Calculated properties

clean Ir(111), C atom (bonded to 3 H and C; C-C 1.51 Å) of intact adsorbed acetylacetone (enol), 0.98 nm⁻² coverage by r2SCAN+rVV10 => d_min(C–H) 1.09 angstrom, C-H bond length (max) 1.10 angstrom, height above the topmost non-hydrogen atom of the adsorbate-free surface 3.2 angstrom
amorphous SiO2 with 4.1 Si-CH3 groups/nm², C atom (in a molecule with no bond to the surface; bonded to 2 H, C and Si) of intact adsorbed (3-aminopropyl)triethoxysilane, 0.69 nm⁻² coverage by r2SCAN+rVV10 (remark: one small patch, and a learned potential made the glass) => d_min(C–H) 1.09 angstrom, C-H bond length (max) 1.10 angstrom, internuclear distance of the carbon-carbon bond 1.54 angstrom, bond length d(C-Si) 1.85 angstrom, height above the topmost non-hydrogen atom of the adsorbate-free surface -0.7 angstrom
bare Si(100), with buckled dimers (p(2×2)), C atom (bonded to 3 H and C; C-C 1.51 Å) of intact adsorbed GaEt3, coverage 0.85 per nm² by r2SCAN+rVV10 (remark: at best metastable, as a reacted form is lower) => d_min(C–H) 1.09 angstrom, C-H bond length (max) 1.13 angstrom, height above the topmost non-hydrogen atom of the adsorbate-free surface 2.3 angstrom
gaseous diethylamine (HNEt2), C atom (bonded to 2 H, N and C; one of 2 alike), molecule in isolation by r2SCAN+rVV10 => d_min(C–H) 1.09 angstrom, C-H bond length (max) 1.11 angstrom, bond length d(C-N) 1.45 angstrom, internuclear distance of the carbon-carbon bond 1.52 angstrom
bare, unpassivated (10-10) GaN, C atom (in C2H6N; bonded to 3 H and N; one of 2 alike) of the adsorbed product of the step Hf(NMe2)4 → Hf(NMe2)3* + NMe2*, 1.01 nm⁻² coverage by r2SCAN+rVV10 (remark: the product may have lower forms) => d_min(C–H) 1.08 angstrom, C-H bond length (max) 1.10 angstrom, bond length d(C-N) 1.47 angstrom, height above the topmost non-hydrogen atom of the adsorbate-free surface 2.3 angstrom
Mo(110), with half a layer of O in threefold hollows (2×1), C atom (in C2H6N; bonded to 3 H and N; one of 2 alike) of the adsorbed product of the step Ti(NMe2)4 → Ti(NMe2)3* + NMe2*, coverage 0.89 per nm² by r2SCAN+rVV10 (remark: the product may have lower forms) => d_min(C–H) 1.09 angstrom, C-H bond length (max) 1.10 angstrom, bond length d(C-N) 1.47 angstrom, height above the topmost non-hydrogen atom of the adsorbate-free surface 1.7 angstrom
bare, unpassivated (100) TiN, C atom (bonded to 3 H and C; one of 3 alike) of intact adsorbed GaEt3, 0.86 nm⁻² coverage by r2SCAN+rVV10 => d_min(C–H) 1.09 angstrom, C-H bond length (max) 1.10 angstrom, internuclear distance of the carbon-carbon bond 1.53 angstrom, height above the topmost non-hydrogen atom of the adsorbate-free surface 3.2 angstrom
bare Ru(0001), C atom (in C2H5Zn; bonded to 3 H and C) of the adsorbed product of the step ZnEt2 → ZnEt* + Et*, coverage 0.99 per nm² by r2SCAN+rVV10 (remark: the product may have lower forms) => d_min(C–H) 1.09 angstrom, C-H bond length (max) 1.10 angstrom, internuclear distance of the carbon-carbon bond 1.53 angstrom, height above the topmost non-hydrogen atom of the adsorbate-free surface 4.2 angstrom
bare, unpassivated (110) RuAl, C atom (bonded to 3 H and C; one of 2 alike) of intact adsorbed iPrOH, 1.00 nm⁻² coverage by r2SCAN+rVV10 => d_min(C–H) 1.09 angstrom, C-H bond length (max) 1.11 angstrom, internuclear distance of the carbon-carbon bond 1.51 angstrom, height above the topmost non-hydrogen atom of the adsorbate-free surface 3.2 angstrom
bare NiAl(110), C atom (bonded to 3 H and Al; one of 2 alike) of intact adsorbed AlMe2(OiPr), coverage 1.08 per nm² by r2SCAN+rVV10 => d_min(C–H) 1.09 angstrom, C-H bond length (max) 1.10 angstrom, bond length d(C-Al) 1.97 angstrom, height above the topmost non-hydrogen atom of the adsorbate-free surface 3.3 angstrom
bare (-111) surface of monoclinic HfO2, C atom (bonded to 3 H and In, and to Hf of the surface) of intact adsorbed InMe3, 0.76 nm⁻² coverage by r2SCAN+rVV10 => d_min(C–H) 1.09 angstrom, C-H bond length (max) 1.10 angstrom, bond length d(C-In) 2.31 angstrom, distance from adsorbate C to the bonded surface Hf atom 2.63 angstrom, height above the topmost non-hydrogen atom of the adsorbate-free surface 1.7 angstrom
InGaZnO4 (amorphous, 6.9 surface OH per nm²), C atom (in a molecule with no bond to the surface; bonded to 3 H and N; one of 2 alike) of intact adsorbed SiMe3(NMe2), 0.86 nm⁻² coverage by r2SCAN+rVV10 (remark: one small patch, and a learned potential made the glass; the surface is metastable, as it has a lower form) => d_min(C–H) 1.09 angstrom, C-H bond length (max) 1.10 angstrom, bond length d(C-N) 1.47 angstrom, height above the topmost non-hydrogen atom of the adsorbate-free surface 1.3 angstrom
hydroxyl-terminated wurtzite ZnO(0001) with bridging OH at a surface density of 5.6 nm⁻², C atom (in C6H18N3Zr; bonded to 3 H and N; one of 6 alike) of the adsorbed product of the step O-H* + Zr(NMe2)4 → O-Zr(NMe2)3* + HNMe2, 0.92 nm⁻² coverage by r2SCAN+rVV10 (remark: the slab has an unscreened polarization field; the product may have lower forms) => d_min(C–H) 1.09 angstrom, C-H bond length (max) 1.10 angstrom, bond length d(C-N) 1.46 angstrom, height above the topmost non-hydrogen atom of the adsorbate-free surface 1.4 angstrom
β-Si3N4(0001) surface with 6.0 NH2 and 6.0 NH groups per nm², C atom (in C6H18HfN3; bonded to 3 H and N; one of 2 alike) of the adsorbed product of the step N-Hf(NEtMe)3* + NH3 → N-Hf(NH2)(NEtMe)2* + HNEtMe (earlier: Hf(NEtMe)4 binds at N-H and loses NEtMe as HNEtMe), 0.67 nm⁻² coverage by r2SCAN+rVV10 (remark: the product may have lower forms) => d_min(C–H) 1.09 angstrom, C-H bond length (max) 1.10 angstrom, bond length d(C-N) 1.45 angstrom, height above the topmost non-hydrogen atom of the adsorbate-free surface 4.4 angstrom
Ta2O5 (amorphous, 4.7 surface OH per nm²), C atom (in C2H6Al; bonded to 3 H and Al; one of 2 alike) of the adsorbed product of the step O-H* + AlMe3 → O-AlMe2* + CH4, 0.79 nm⁻² coverage by r2SCAN+rVV10 (remark: one small patch, and a learned potential made the glass; the surface is metastable, as it has a lower form; the product may have lower forms) => d_min(C–H) 1.09 angstrom, C-H bond length (max) 1.10 angstrom, bond length d(C-Al) 1.96 angstrom, height above the topmost non-hydrogen atom of the adsorbate-free surface 0.3 angstrom
H-terminated Si0.5Ge0.5(100)-(2×1) (one H per dimer atom), C atom (in C5H13AlO; bonded to 3 H and Al; one of 2 alike) of reacted AlMe2(OiPr) (inserted into a surface Ge-Si bond), 0.82 nm⁻² coverage by r2SCAN+rVV10 (remark: one random arrangement of the alloy; other products may be lower) => d_min(C–H) 1.09 angstrom, C-H bond length (max) 1.10 angstrom, bond length d(C-Al) 1.97 angstrom, height above the topmost non-hydrogen atom of the adsorbate-free surface 3.2 angstrom